Computed values

| Formula | Space group | Case | Method | Remark | Result |
|---|---|---|---|---|---|
| La3Y3PSb5 | P1, No. 1 | - | PET-MAD-S 1.6 (machine-learned potential) | - | cell volume per atom 31.2 A^3/atom |
| Cs6GaBAs4 | C2, No. 5 | - | HSE | - | calculated direct band gap 2.011 eV |
| TiSi3O8 | P2/m, No. 10 | under biaxial strain of +1.5% in the (001) plane, other dimensions fixed | optB86b-vdW | doubtful | average electron effective mass 1.13 m_0 |
| Cs2HI | P4/mbm, No. 127 | (001)-plane biaxial strain: +0.5% | r²SCAN | - | length of lattice vector a 8.936 angstrom; c 4.353 angstrom; ρ 3.762 g/cm3; mean nearest-neighbour distance 3.313 angstrom; shortest H nearest-neighbour distance 3.099 angstrom; d_max from H to its first coordination shell 3.099 angstrom |
| Mg2PbCl6 | P-31m, No. 162 | - | PET-MAD-S 1.6 (machine-learned potential) | - | enthalpy of formation -1.90 eV per atom |
| InBiSb2S3Te3 | Cm, No. 8 | Cm-ordered, unlike-pair fraction 67% | PBE0 | - | calculated E_gap 1.39 eV |
| C5H4Cl2OS2 | C2/c, No. 15 | - | r2SCAN+D3(BJ)-ATM | - | cell volume per atom 14.3 A^3/atom |
| PbAl2HfO6 | Amm2, No. 38 | - | GGA-PBEsol | - | shear modulus (VRH average) 78.52 GPa; Young's modulus (Voigt–Reuss–Hill average) 201.9 GPa; median of the energy distribution of optical transitions 7.748 eV; νH 0.285; longitudinal wave velocity of the polycrystalline aggregate 5.712 km s⁻¹ |
| Ni10HgAu | C2/m, No. 12 | +2.25% [010]/[100] shear strain | GGA-PBEsol | - | net magnetic moment μ 0.41 Bohr magnetons per atom |
| Y8C2BiAs3 | Amm2, No. 38 | - | r²SCAN | - | cell volume per atom 24.1 A^3/atom |
| Ru5CoNi2 | I4/mmm | - | GGA-PBEsol | doubtful | electronic DOS in a window of about ±0.2 eV centered on the Fermi energy 1.166 states/eV per atom |
| NiPtAg4Cu10 | Pm, No. 6 | ε_[001] = +3%, uniaxial | r²SCAN | - | d_max from Ag to its first coordination shell 2.932 angstrom; average transverse strain -0.763 % |
| La12Zn3Al | P4/mmm, No. 123 | - | GGA-PBEsol | - | frequency of the lowest Γ-point optical mode (negative values denote imaginary frequencies) -44.90 cm⁻¹ |
| Mg5MnS6 | C2/m | - | optB88-vdW | - | net magnetic moment μ 0.42 Bohr magnetons per atom |
| La3O4At | P4/mmm | - | r2SCAN+rVV10 | - | strong-absorption onset (α = 10 μm⁻¹) 4.399 eV; reflectance (589 nm) 14.90 %; index of refraction at 589 nm 2.257; imaginary refractive index (589 nm) 0.000; index of refraction at 193 nm 2.215; imaginary refractive index (193 nm) 1.593 |
| In2BiSb | P21/m, No. 11 | (100)-plane biaxial strain: -0.75% | GGA-PBEsol | - | length of lattice vector a 4.880 angstrom; unit-cell parameter b 4.837 angstrom; c 9.602 angstrom; ρ 8.212 g/cm3; mean nearest-neighbour distance 3.038 angstrom; shortest Sb nearest-neighbour distance 3.016 angstrom |
| C2H6IP | Pbca, No. 61 | - | rVV10 | doubtful | hole eff. mass (directional harmonic avg.) 6.700 m_0 |
| NbFe4Rh | F-43m, No. 216 | noncoplanar tetrahedral spin state | GGA-PBEsol | - | calculated E_gap 0.00 eV |
| ordered Sc2In0.5Al0.25Ga0.25 | Imm2, No. 44 | (100)-plane biaxial strain: +1.5% | r²SCAN | - | length of lattice vector a 4.891 angstrom; unit-cell parameter b 12.64 angstrom; c 8.688 angstrom; ρ 4.243 g/cm3; mean nearest-neighbour distance 2.927 angstrom; shortest Al nearest-neighbour distance 2.890 angstrom |
| ordered AlP0.5As0.5 | P4/mmm, No. 123 | - | GGA-PBEsol | - | electronic DOS in a window of about ±0.2 eV centered on the Fermi energy 0.363 states/eV per atom; Fermi-surface average of vF 5.675 10⁵ m/s; shear modulus (VRH average) 49.21 GPa; Young's modulus (Voigt–Reuss–Hill average) 126.6 GPa; elastic constant C11 164.7 GPa; elastic constant C12 82.90 GPa |
| LaAlH6 | R-3m | - | PET-OMat-S (machine-learned potential) | - | elastic constant C44 11.44 GPa; νH 0.325 |
| K2CdCl2Br2 | I4/mmm | - | PET-OMat-S (machine-learned potential) | without LO-TO splitting | highest-frequency Γ mode without LO–TO splitting 226 cm⁻¹ |
| CdMn3Se2Te2 | R3m, No. 160 | pressure: 2 GPa | GGA-PBEsol | not the ground state | net magnetic moment μ 1.80 Bohr magnetons per atom |
| TiAu2Zn | P4/mmm, No. 123 | keeping the TiAu2Al lattice | GGA-PBEsol | - | electronic DOS in a window of about ±0.2 eV centered on the Fermi energy 0.675 states/eV per atom; Fermi-surface average of vF 4.872 10⁵ m/s; spin polarization ratio near the Fermi energy 14.20 %; max. atomic spin moment ms 0.661 μB |
| Li6TaBiO8 | Fmm2, No. 42 | ε_[010] = -3%, uniaxial | r2SCAN+SOC | - | calculated direct band gap 2.686 eV |
| RbCaRhF6 | F-43m, No. 216 | - | HSE | - | enthalpy of formation -2.67 eV per atom |
| MgHf3Ir2NiIn2 | Amm2, No. 38 | - | r2SCAN+rVV10 | - | electronic DOS in a window of about ±0.2 eV centered on the Fermi energy 0.529 states/eV per atom |
| In3B2As5 | Imm2, No. 44 | (100)-plane biaxial strain: +1.5% | r²SCAN | - | length of lattice vector a 3.837 angstrom; unit-cell parameter b 19.69 angstrom; c 5.860 angstrom; ρ 5.555 g/cm3; mean nearest-neighbour distance 2.290 angstrom; shortest As nearest-neighbour distance 2.110 angstrom |
| Ni2Pd2Au3In2 | P1 | P1 order | HSEsol+SOC | - | calculated E_gap 0.00 eV |
| ordered K2LiAl0.5Ga0.5P2 | I222, No. 23 | pressure: 2 GPa | GGA-PBEsol | - | cell volume per atom 21.3 A^3/atom |
| Mn2GeI6 | P-31m | - | DFT-LDA | - | net magnetic moment μ 1.11 Bohr magnetons per atom |
| americium(III) oxybromide | - | sheet | rev-vdW-DF2+U+SOC | - | ionisation energy 6.34 eV |